First-principles data

With hybrid DFT (HSE06), we obtain for K substituting for Cs (site 1 of 2) in Cs3RhF6 in R-3 (1 in 9) (remark: doubtful: it relaxed to a cell whose proportions differ from the given one's by over 8%) a calculated widest band gap in the vicinity of the Fermi level of 4.672 eV and a calculated HOMO-LUMO energy gap ΔE_HL of 4.672 eV. With hybrid DFT (HSE06), we obtain for a substitutional boron impurity at the carbon site (B_{C}) (6-fold site) in CsC in Pnma, #62 (1 in 16) a calculated widest band gap in the vicinity of the Fermi level of 1.991 eV, a calculated HOMO-LUMO energy gap ΔE_HL of 1.991 eV, a net μ_spin per cell of 1 μB and a largest atomic spin magnetic moment of 0.173 μB.